formula	symmetry	theory	Voigt–Reuss–Hill shear modulus [GPa]	VRH Young's modulus [GPa]	Poisson's ratio ν$_H$ in the Hill approximation	empirically estimated Vickers hardness [GPa]	aggregate compressional wave velocity V$_P$ [km s⁻¹]	transverse elastic wave velocity in the polycrystal [km s⁻¹]
GeSn$_6$C	Amm2	PET-MAD-S 1.6 (machine-learned potential)	19.00	50.62	0.332	2.869	3.584	1.797